formula  space group  case  method  remark  result
cubic In1 Sb1  F$\bar{4}$3m  1/2[1$\bar{1}$0](110) slip  HSE06 on r²SCAN geometries  not checked against measurements; the cell has little or no gap  unstable stacking energy, atoms relaxed laterally as well as along the fault normal 780 mJ/m²
Al$_2$O$_3$ (amorphous, 7.2 surface F per nm²)  -  -  r²SCAN ΔSCF on r²SCAN+rVV10 geometries  its lab check passed, but had no case like this; one small patch, and a learned potential made the glass; the surface is metastable, as it has a lower form  O 1s binding energy (interior line, about 5 Å deep, referenced to the vacuum level, calibrated to one measured line) 537.72 eV
gas-phase reaction BH2(iBu) → BH2 + iBu  -  -  a collision-limit estimate on ωB97M-V//PBE0-D3(BJ)  not checked against measurements  log10 of the upper-bound first-order rate constant (s⁻¹) in the high-pressure limit at 200 °C -29.7; log10 of the upper-bound first-order rate constant (s⁻¹) in the high-pressure limit at 300 °C -21.3; log10 of the upper-bound first-order rate constant (s⁻¹) in the high-pressure limit at 400 °C -15.3
H/Ge(110) surface, H-covered everywhere but the reaction site  -  reaction SiH2Cl2(g) → SiH2Cl* + Cl* (dissociative adsorption) at two bonded surface atoms (bare Ge and bare Ge), lateral cell area of 1.36 nm²  HSE06-D3(BJ)//r²SCAN+rVV10 with a ωB97M-V cluster correction  not checked against measurements  ΔE$_{ads}$ before reaction (negative if bound) -0.48 eV; energy change on going from the separated reactants to the product -1.70 eV
amorphous In-Ga-Zn oxide (In:Ga:Zn = 3:1:2)  -  Zn atom (bonded to 4 O at 1.92 to 2.02 Å), defect-free, quenched sample 2  LAK on r²SCAN geometries  such values missed their lab check; a learned potential made the glass  QCC C_Q for Zn-67 11.2 MHz
the gas-phase reaction MoO2F2 → MoOF2 + O  -  -  a collision-limit estimate on ωB97M-V//PBE0-D3(BJ) with Lindemann falloff  not checked against measurements  log10 of the upper-bound rate coefficient in s⁻¹ (300 °C, 100 Pa N$_2$ buffer gas) -36.7
aqueous-phase OH⁻-induced scission of the silicon–oxygen bond in SiF$_3$-OPO(OH)$_2$ (a cluster representing phosphorus-doped silica glass)  -  associative attack at 1 molar etchant, with 3 more water molecules included explicitly  ωB97M-V/SMD//B3LYP-D4  this method missed its lab check; the change with temperature is unreliable  overall free-energy barrier ΔG‡ (80 °C, largest climb from the reactants or any earlier minimum) 28.5 kJ/mol; log10(k$_{Eyring}$/s⁻¹) per bond at 80 °C with 1 mol/L etchant 8.7
the reaction CCN* → C2* + N* on Rh(211)  -  -  optB88-vdW//rev-vdW-DF2  the same calculation in rev-vdW-DF2 missed its lab check  energy barrier for the surface reaction from the adsorbed initial state 1.63 eV
amorphous 1:1:2 indium-gallium-zinc oxide  -  Zn atom (neighbours O at 1.88, 1.88 and 2.09 Å; H at 1.72 Å; nearest metal In at 2.90 Å; 1.72 Å from the defect) at an O vacancy holding two H (charge +2; as one H on metal and a hydroxyl; the missing O was bonded to 3 In and 1 Zn; nearest metals Zn at 1.9 Å, In at 2.0 Å, In at 2.3 Å, In at 2.9 Å and Zn at 3.7 Å)  LAK ΔSCF on r²SCAN geometries  not checked against measurements; a learned potential made the glass; without the cell's charged background, about 0.2 eV higher per unit of positive charge  Zn 2p core-level shift (CLS) from the mean Zn binding energy in the pristine film 0.57 eV
SiO2 on relaxed Si0.75Ge0.25(001)  -  Si atom (bonded to 4 Si at 2.27 to 2.37 Å; 2.2 Å into the Si0.75Ge0.25 from the interface) in a stack  r²SCAN ΔSCF on HSE06 geometries  atoms' shifts narrowly missed their lab check; one small model of the interface; the alloy is an ordered stand-in; the frozen core made Si's shifts 12% too large in test molecules  Si 2p core-level shift with respect to the mean binding energy in the Si$_{0.75}$Ge$_{0.25}$ interior -0.44 eV
cubic Sc$_2$O$_3$  -  F diffusing interstitially, path: the lowest for long-range travel, charge -1  r2SCAN meta-GGA  not checked against measurements  activation energy for migration under hydrostatic strain, volume change -1.5% 2.099 eV; activation energy for migration under hydrostatic strain, volume change +1.5% 2.058 eV; diffusion barrier with -2% equibiaxial strain applied in the (001) plane (most favourable orientation) 1.871 eV; diffusion barrier with +2% equibiaxial strain applied in the (001) plane (most favourable orientation) 1.887 eV; minimum hopping barrier among orientations at ε = -1% under uniaxial stress σ ∥ [110] 2.063 eV; minimum hopping barrier among orientations at ε = +1% under uniaxial stress σ ∥ [110] 2.068 eV
gas-phase dissociation SnF4(NHMe2)⁻ → SnF3(NHMe2) + F⁻  -  -  ωB97M-V//ωB97X-D3(BJ)  not checked against measurements  fragmentation energy at 0 K 2.91 eV
amorphous SiO$_2$ surface carrying 4.1 × 10¹⁴ OH/cm²  -  band of the C-H stretch of CH3 bonded to C (one mode per cell) at the reacting site before the step O-H* + O-Hf(NEtMe)3* → (O)2Hf(NEtMe)2* + HNEtMe (earlier: Hf(NEtMe)4 binds at O-H and loses NEtMe as HNEtMe), A$_{cell}$ = 1.5 nm²  rev-vdW-DF2  such values missed their lab check in r2SCAN+rVV10; one small patch, and a learned potential made the glass  harmonic frequency ω 2996 cm^-1
pristine Mo(110)  -  reaction C4H10N* → C4H9* + HN* at a full inhibitor layer of butylamine (bound by BuNH2 → C4H10N* + ½ H2; 5.9 per nm²), slab cell with a surface area of 1.54 nm²  transition-state theory on rev-vdW-DF2//r²SCAN+rVV10  r2SCAN+rVV10 missed its lab check on layers' densities and losses; the loss may only thin the layer; the product can fall back, so it assumes a further step that takes 1 s; the products may lie far above their lowest places; with estimated vibrations  base-10 logarithm of the per-site net rate in s⁻¹ at 150 °C, assuming no competing reactions -1.0; base-10 logarithm of the per-site net rate in s⁻¹ at 250 °C, assuming no competing reactions 1.8; base-10 logarithm of the per-site net rate in s⁻¹ at 350 °C, assuming no competing reactions 2.4; base-10 logarithm of the per-site net rate in s⁻¹ at 450 °C, assuming no competing reactions 2.1
gas-phase dissociative ionization e⁻ + WCl5(PMe3) → WCl4(PMe3) + Cl⁺ + 2 e⁻  -  -  PBE0-D3(BJ)//ωB97X-D3(BJ)  not checked against measurements  E$_{th}$ (thermochemical, 0 K) 15.67 eV
O-site N dopant in low-density a-InGaZnO$_4$ (5.24 g/cc)  -  site: O, original coordination: 2 Ga (1.81, 1.85 Å) + 1 Zn (2.01 Å), Fermi level: CBM, reference states: ½N$_2$ and ½O$_2$  HSE06 hybrid DFT  a learned potential made the glass; not checked against measurements, and a related check on crystals missed; a single hole may be bound too weakly; one site in one model; may include the glass's own relaxation  energy required to form the defect in charge state 0 4.60 eV